{"formula": "WCr4", "sg": "I4/m", "xc": "MACE-MPA-0 (machine-learned potential)", "lowest zone-center optical phonon frequency (negative if imaginary) [cm⁻¹]": 140.7}
{"formula": "B₂Rh₃Sc", "sg": "P6/mmm", "xc": "r2SCAN", "DOS near EF (about ±0.4 eV) [states/eV per atom]": 0.393}
{"formula": "Br₄CaLi₂", "sg": "C2/m", "case": "(110) facet, thickness t = 8.1 Å", "xc": "HISS", "IP [eV]": 8.29}
{"formula": "TiTa2Nb2", "sg": "C2/m", "case": "(110) surface, 8.7 Å film", "xc": "r2SCAN", "specific surface energy [J/m^2]": 2.53}
{"formula": "Ba₄Bi₃O₁₂Sc", "sg": "Im3̄m", "case": "neutral O-site vacancy (V_O) (next to 2 Bi), 40-atom supercell, referenced to the pure elements", "xc": "HSE06", "remark": "doubtful: it includes the strain energy of another functional's geometry", "defect formation energy [eV]": 1.08}
{"formula": "Zn4SeTe2S", "sg": "Cm", "xc": "PET-OMat-S (machine-learned potential)", "aggregate shear-wave velocity VS [km/s]": 2.220, "Debye temperature from elastic constants [K]": 250.0}
{"formula": "Be₄FeRu₃Si₄", "sg": "Imm2", "xc": "SevenNet-0 (machine-learned potential)", "formation energy [eV per atom]": -0.49}
{"formula": "Mn₃Si (trimanganese silicide)", "sg": "Pmmn", "case": "(001) facet, thickness t = 4.2 Å", "xc": "r2SCAN", "calculated bandgap energy [eV]": 0.00, "experiment": "bulk Mn3Si (Fm-3m): band gap 0 eV (metallic, no gap)"}
{"formula": "Cs₂La₂SSe₃", "sg": "P3m1", "case": "As substituting for Se (As_Se) (site 2 of 3), As doping level: 8.33%", "xc": "SCAN+rVV10", "calculated largest energy gap near the Fermi level [eV]": 1.659, "calculated energy of the lowest unoccupied state relative to the highest occupied state [eV]": 0.000}
{"formula": "Cd₃Te₅Zn₂", "sg": "Cm", "case": "(010) facet, thickness t = 8.9 Å", "xc": "HISS", "remark": "doubtful: it includes the strain energy of another functional's geometry", "specific surface energy [J/m^2]": 0.27}
{"formula": "Ca₂GaIr₂Si", "sg": "P4mm", "case": "neutral antisite Ir on the Ca sublattice (Ir_Ca) (8-fold site), 24-atom supercell, referenced to the pure elements", "xc": "OFR2", "remark": "doubtful: it includes the strain energy of another functional's geometry", "defect formation energy [eV]": 2.84}
{"formula": "TiMnFeAl", "sg": "F-43m", "xc": "MACE-MPA-0 (machine-learned potential)", "remark": "without LO-TO splitting", "highest optical phonon frequency at Γ [cm⁻¹]": 306}
{"formula": "Bi₂Br₇Rb", "sg": "P1̄", "case": "(100) facet, thickness t = 14.7 Å", "xc": "r2SCAN", "IP [eV]": 6.83}
{"formula": "Cd₂Gd", "sg": "P6/mmm", "case": "(112̄0) facet, thickness t = 4.9 Å", "xc": "HSE06", "work function Φ [eV]": 3.98}
{"formula": "GeRhZr₄", "sg": "I422", "xc": "SevenNet-0 (machine-learned potential)", "K0 [GPa]": 125}
{"formula": "TiCu9In2", "sg": "C2/m", "case": "neutral In vacancy, 36-atom cell, from the pure elements", "xc": "HSE06", "remark": "doubtful: it includes the strain energy of another functional's geometry", "defect formation energy [eV]": 1.31}
{"formula": "CNb₂STe", "sg": "P3m1", "case": "2D sheet, 2 monolayers", "xc": "TPSS", "remark": "doubtful", "work function Φ [eV]": 5.83}
{"formula": "Co₂Sn₄Zn", "sg": "R3̄m", "case": "(101̄1) facet, thickness t = 3.6 Å", "xc": "BLYP", "remark": "doubtful", "DOS near EF (about ±0.2 eV) [states/eV per atom]": 0.843}
{"formula": "O₄Sn₂Ti", "sg": "P4₂/mbc", "case": "Se substituting for Sn (Se_Sn), sublattice concentration 1/8", "xc": "HSE06", "unit-cell edge length c [Å]": 5.845, "average of the 3 shortest interatomic distances from the doping site [Å]": 2.130, "per-atom volume change ΔV/V0 [%]": 1.879}
{"formula": "K2NiF4", "sg": "I4/mmm", "case": "(001) surface, 13.0 Å film", "xc": "r²SCAN+rVV10", "remark": "not the ground state", "largest on-site spin moment [μ_B]": 1.724}
{"formula": "Ag₂HgSeSiTe₃", "sg": "Cm", "case": "(010) facet, thickness t = 13.1 Å", "xc": "r2SCAN", "specific surface energy [J/m^2]": 0.31}
{"formula": "F₂ILa", "sg": "R3̄m", "case": "neutral F-site vacancy (V_F) (6-fold site), 32-atom supercell, referenced to the pure elements", "xc": "SevenNet-0+D3(BJ) (machine-learned potential)", "defect formation energy [eV]": 5.60}
{"formula": "HgZr", "sg": "P4/mmm", "case": "Ta substituting for Zr (Ta_Zr), sublattice concentration 1/16", "xc": "PET-OMat-S (machine-learned potential)", "substitutional energy [eV]": 1.22}
{"formula": "CoTeI", "sg": "Pmmn", "xc": "rVV10", "lowest zone-center optical phonon frequency (negative if imaginary) [cm⁻¹]": 51.34}
{"formula": "ClSV", "sg": "C2/m", "case": "2D sheet, layer number N = 1", "xc": "optPBE-vdW", "net magnetization [Bohr magnetons per atom]": 0.67}
{"formula": "GaAl7N8", "sg": "Amm2", "case": "neutral Ga-on-Al antisite (site 5 of 5), 64-atom cell", "xc": "r2SCAN", "mean outward relaxation of the nearest neighbours around the defect [Å]": 0.044, "maximum displacement of a host atom from its unrelaxed position [Å]": 0.057}
{"formula": "hexagonal lanthana", "xc": "LDA", "remark": "doubtful", "harmonic average of the effective mass of holes over crystal directions [m_e]": 1.538}
{"formula": "Ga5N4As", "sg": "R3m", "case": "C substituting for N (site 2 of 4), 1 in 16", "xc": "r2SCAN", "a-axis lattice constant [Å]": 3.308, "unit-cell edge length c [Å]": 42.00, "average of the 4 shortest interatomic distances from the doping site [Å]": 1.959, "per-atom volume change ΔV/V0 [%]": 0.044}
{"formula": "Ge₂Sc₂Te₅", "sg": "R3m", "case": "neutral native Ge interstitial (Geᵢ), 36-atom supercell, referenced to the pure elements", "xc": "OFR2", "remark": "doubtful: it includes the strain energy of another functional's geometry", "defect formation energy [eV]": 1.08}
{"formula": "C₂SiTi", "sg": "Pmc2₁", "case": "(010) facet, thickness t = 11.9 Å", "xc": "PBEsol+DMFT", "largest screened d-shell local moment in the paramagnetic phase [μ_B]": 0.029, "highest instantaneous on-site magnetic moment of the d electrons [μ_B]": 1.454}
{"formula": "HfZr3N4", "sg": "P4/mmm", "case": "(110) surface, 4.5 Å film", "xc": "PBEsol", "work function Φ [eV]": 2.81}
{"formula": "AuCuNi₂", "sg": "P4mm", "case": "(110) facet, thickness t = 7.7 Å", "xc": "HSEsol", "calculated bandgap energy [eV]": 0.00}